First-principles data

According to r2SCAN+rVV10, InAsO4 in P2/c has a net magnetic moment μ of 0.00 μB/atom.
At the r2SCAN+rVV10 level, IrOsSbTeSeS in Pca21 shows a net magnetic moment μ of 0.00 μB/atom.
According to r2SCAN+rVV10, Be7AlAsTe7 in Pmm2 has a net magnetic moment μ of 0.00 μB/atom.
According to DFT-r2SCAN, CuSc7Zr8N16 in P-3m1 has a net magnetic moment μ of 0.00 μB/atom.
At the DFT-r2SCAN level, Y5Rh2Bi in I4/mcm (remark: the magnetic order is undecided) shows a net magnetic moment μ of 0.05 μB/atom.
At the r2SCAN+rVV10 level, Mg3CdBeTe5 in P21 shows a net magnetic moment μ of 0.00 μB/atom.
According to r2SCAN+rVV10, NaGaTi2O6 in Cmcm has a net magnetic moment μ of 0.00 μB/atom.
According to DFT-r2SCAN, Cd2Pb3Bi in I41/amd has a net magnetic moment μ of 0.00 μB/atom.